Calculated properties

Calculations on a free-standing (001) slab of polar orthorhombic (Pca21) Hf0.5Zr0.5O2 with 6 cation layers (polar axis c, Hf and Zr in alternate planes, at +1.5% biaxial strain, with 1 × (OH⁻ added on the positive face and H⁺ added on the negative face) per 27 Å² cell) with one-shot HSE06 on r2SCAN+rVV10 orbitals and geometries (remark: not checked against measurements) yield a surface energy (mean of both faces, relative to the equally strained crystal and free H2O at 0 K) of 1.20 J m-2, an energy relative to the bulk monoclinic (P21/c) phase without strain and free H2O at 0 K of 428.3 meV per cation and an energy of the bulk counterpart under the same strain above the strain-free bulk P21/c phase of 88.9 meV per cation.
With r2SCAN+rVV10, we obtain for a free-standing (100) film of 8 cation layers cut from non-polar orthorhombic (Pbcn) HfO2 (indexed on a 4.9 × 5.7 × 5.2 Å cell, bare) (remark: not checked against measurements) a surface energy (mean of both faces) of 2.35 J m-2, a ΔE_tot w.r.t. the bulk P21/c phase of 664.3 meV per cation, a bulk energy of the parent phase with respect to monoclinic P21/c bulk of 120.4 meV per cation and an absolute vacuum-level difference between the two surfaces of 0.00 eV.
Calculations on a free-standing (111) slab of monoclinic (P21/c) ZrO2 with 5 cation layers (with 1 adsorbed H2O per face in a 49 Å² surface unit cell) with PBEsol on r2SCAN+rVV10 geometries (remark: the same calculation in r2SCAN+rVV10 missed its lab check) yield a surface energy (mean of both faces, relative to the crystal and free H2O at 0 K) of 0.77 J m-2 and an adsorption energy per H2O relative to the bare film (negative if favorable) of -1.570 eV.